First-principles data

Compound; Symmetry; Method; Saturation magnetization [T]; Spin polarization at E_F [%]
Fe3Ni6Rh; P2_1/m, #11; r²SCAN; 1.47; -56